DFT results

Compound	Method	Remark	E_c − E_F at the interface [eV]	E_F − E_v at the interface [eV]
PtSi on BeTe(001)	r2SCAN with HSE06 band edges	this method failed a lab check: a barrier's change between two contacts on one III–V crystal; this method failed a lab check: a barrier's change between two nitrides or other such compounds on Si or Ge	2.01	0.395